DFT results

Formula, Space group, Case, Method, Result
InCdPSe (11-20), "R3m, no. 160", thickness t = 6.3 Å, vdW-DF, ionization energy 5.52 eV
Pt₅P₂, "C2/c, no. 15", "point defect Ni_Pt (site 3 of 3), doped with 3.33% nickel", HSE06, density of states N(E) averaged over approximately E_F ± 0.4 eV 0.296 states/eV per atom
Pb2Sn4TeSSe4, Cmmm, -, PBEsol, ρ 6.843 g/cm^3; mean NN distance 2.956 angstrom; a-axis length 6.051 angstrom; lattice parameter b 18.09 angstrom; lattice parameter c 6.052 angstrom; average nearest-neighbor distance around S (CN = 6) 2.992 angstrom
Pd₃Ca₂Si, "R-3m, no. 166", "point defect Ge_Si, doped with 12.5% germanium", MS1, density of states N(E) averaged over approximately E_F ± 0.4 eV 0.346 states/eV per atom